interstitial H in the Si3N4/Si(001) interface region, 0.5 Å into the Si from interface 1, bonded to 1 N at charge +1, bonded to 1 Si at charge -1, Fermi level at the VBM of Si, against H2 molecules by DFT (r2SCAN) (remark: one site in one model; the H stays a proton, with its electrons on the stack's own atoms; not checked against measurements) -> formation energy (charge 0) 0.78 eV
scandium-doped AlN, rocksalt phase, doping level 33.3% of cation sites, σ = 0, single SQS configuration, Al32Sc16N48 by HSE06 on r2SCAN+rVV10 geometries (remark: the same calculation in r2SCAN+rVV10 missed its lab check) -> energy relative to the wurtzite phase 55.8 meV per formula unit
SiH4 on the fully Si–H terminated Si(110) surface, molecular adsorption, coverage 0.80 nm⁻² by r2SCAN+rVV10 (remark: not checked against measurements) -> adsorption energy (negative if bound) -0.15 eV
conversion of Zn(OH)(OGa(OH)2(H2O))(H2O)2 into Zn(OH)(OOH)(H2O)2 and Ga(OH)3(H2O) by reaction with H2O2 in water, in pure water, 1 M undissociated molecules, continuum solvation only by DLPNO-CCSD(T)/CBS//B3LYP-D4 plus ωB97M-V/SMD solvation (remark: checked against only a few measurements) -> Gibbs energy of reaction at 25 °C 65.1 kJ/mol